When Mg2SnGeO4 [Cm, monoclinic] (-2% strain applied along the [100] axis) is calculated with LDA, the me* is 2.13 m_0. When Mg4Hf2SnSiN8 [P1, triclinic] is calculated with PBE, the me* is 0.37 m_0. We ran PBEsol on In2GaAlS6 [Cm] and found that its me* is 0.17 m_0. When YScAlN3 [Pm, monoclinic] is calculated with r2SCAN, the me* is 0.35 m_0. We ran PBE on Ge2SnN4 [Cc, monoclinic] and found that its me* is 0.17 m_0. We ran TPSS on ZnSO4 [I-4, tetragonal] and found that its me* is 0.61 m_0. We ran WC on InGaO3 [P63/mmc, hexagonal] (+1.6% isotropic strain within the (0001) plane) and found that its me* is 0.16 m_0. We ran PBE on cubic AlBiO3 and found that its me* is 0.20 m_0. We ran PBE on CsLiMoO4 [Cm, monoclinic] (remark: doubtful) and found that its me* is 3.48 m_0. We ran PBEsol on SiO2 [C2/c, monoclinic] and found that its me* is 0.54 m_0. As measured, SiO2 (amorphous) has an electron mass of 0.5 m_e (film, tunnelling effective mass, thermally grown thin oxide, Fowler-Nordheim tunnelling). We ran GFN1-xTB (tight binding) on SnSi2N4 [Imma, orthorhombic] and found that its me* is 0.22 m_0. When Cs2HgS2 [Pbam, orthorhombic] (+2.4% isotropic strain within the (010) plane) is calculated with LDA, the me* is 0.47 m_0.